First-principles data

## Sc3Co2Si4 in C2/m, (010) surface, 5.8 Å film
GGA-PBEsol results
DOS near E_F (about ±0.2 eV): 0.856 states/eV per atom

## RbAuC2(1 1 0) surface in P4/mmm, d_slab = 12.6 Å
r²SCAN results
surface formation energy: 0.16 J/m²

## Pd5Au2Te(1 0 0) surface in I4/mmm, d_slab = 10.2 Å
HSE results
DOS near E_F (about ±0.2 eV): 0.435 states/eV per atom

## Hf2In4Ga in P4/mbm, neutral point defect In_Hf, periodic cell with 28 atoms
r²SCAN results
DOS near E_F (about ±0.4 eV): 0.449 states/eV per atom

## TiTa2Se4 in C2/m, (010) surface, 8.5 Å film
HISS results
remark: doubtful: it includes the strain energy of another functional's geometry
surface formation energy: 1.04 J/m²

## Cs2AgCuBrCl5 in Fmm2
SevenNet-l3i5 (machine-learned potential) results
polycrystalline transverse sound velocity: 1.325 km s⁻¹
elastic-constant Debye temperature T_D: 141.2 K

## Mg4Au3As in R-3m, (10-10) surface, 4.0 Å film
MS-B86bl results
remark: doubtful: it includes the strain energy of another functional's geometry
surface formation energy: 0.82 J/m²

## Nb5C2(0 0 1) surface in C2/c, d_slab = 13.6 Å
r²SCAN results
surface formation energy: 2.48 J/m²

## WVS3Se in P3m1, point defect I_S (site 1 of 6), 1 in every 18 substituted
r2SCAN+D3(BJ)-ATM results
DOS near E_F (about ±0.4 eV): 0.272 states/eV per atom
spin polarization near E_F: -42.75 %
net μ_spin per cell: 5.015 μ_B
largest on-site spin moment: 0.845 μ_B

## ordered CdSi0.5Ge0.5P1.5As0.5 in P1
HSE results
ΔE_f: -0.20 eV/atom

## In2Al10P4Bi3As5 in P1
GGA-PBEsol results
m_h* (harmonic average over directions): 0.170 m0
formation energy referenced to the Cm phases of InAl5P2Bi4 and InAl5P2As4: 11.85 meV per atom

## LaAlGeO5 in C2/c, neutral point defect V_Al, periodic cell with 48 atoms
r²SCAN results
largest on-site spin moment: 0.667 μ_B

## Mo2VO6 in P42/mnm
r²SCAN results
a: 4.740 angstrom
c: 8.495 angstrom
density ρ: 5.895 g cm⁻³
mean nearest-neighbour (NN) spacing: 1.937 angstrom
smallest interatomic separation: 1.857 angstrom

## V5CoPt4 in P4/mmm
SevenNet-0 (machine-learned potential) results
elastic modulus C44: 105.5 GPa
Poisson's ratio (Hill): 0.384
isotropic aggregate V_P: 5.075 km s⁻¹
polycrystalline transverse sound velocity: 2.199 km s⁻¹
elastic-constant Debye temperature T_D: 309.0 K

## L12 Pt3Ag in Pm-3m, Y substituting for Ag, 12.5% Y
SCAN results
DOS near E_F (about ±0.4 eV): 0.767 states/eV per atom

## Hf3Zn3N in Fd-3m, point defect Nb_Hf, 1 in every 12 substituted
MS-PBEl results
DOS near E_F (about ±0.4 eV): 0.562 states/eV per atom

## ZrTi2N3 in P-3m1, point defect Bi_Zr, 1 in every 8 substituted
rVV10 results
DOS near E_F (about ±0.4 eV): 0.413 states/eV per atom

## SnPtSe4 in C2/m, 2D slab, 2-layer
r2SCAN+rVV10 results
ionisation energy: 5.70 eV

## Sc5Ge3 in P63/mcm, Lu substituting for Sc (8-fold site), 1 in 20
GGA-PBEsol results
substitutional energy: 0.31 eV

## NbCo4Ag in F-43m, neutral point defect H_i, 24-atom supercell, referenced to the pure elements
TM results
remark: doubtful: it includes the strain energy of another functional's geometry
ΔE_f: 0.32 eV

## NbV4W5 in P4/mmm
GGA-PBEsol results
elastic modulus C33: 403.4 GPa
elastic modulus C44: 57.93 GPa
Poisson's ratio (Hill): 0.372
isotropic aggregate V_P: 5.090 km s⁻¹
polycrystalline transverse sound velocity: 2.300 km s⁻¹
elastic-constant Debye temperature T_D: 315.7 K

## Ba2HfOS3 in Immm
HSE results
ΔE_f: -2.47 eV/atom

## ordered Ge2.5Si2.5C in P1, neutral point defect V_Ge (site 4 of 5), periodic cell with 24 atoms
r²SCAN results
DOS near E_F (about ±0.4 eV): 0.186 states/eV per atom

## Ta4Nb4Mo, (110) thin film, thickness: approx. 14 Å, indexing: ordered cell, substitution: Ti for outermost Nb
GGA-PBEsol results
WF: 4.35 eV